First-principles data

Task: estimate the r²SCAN+rVV10 result for the reaction Hf-N + NH3 → Hf-NH2 + H-N of one molecule with one Hf-N bond in amorphous Hf2Si2O5N2 (at one 2.01 Å bond picked for a low transition state and for a low product, with the attacked Hf bonded to 4 O and 2 N, and the leaving N to 2 Si and 1 Hf at angles of 121° and 138° to the bond, with the molecule beside it, before it reacts) (remark: a learned potential made the glass; other bonds change too).
Answer: distance from the attacked Hf to the leaving N 2.02 Å, distance from the attacked Hf to the molecule's N 3.29 Å, distance from the molecule's N to the transferred H 1.03 Å and distance from the leaving N to the transferred H 2.78 Å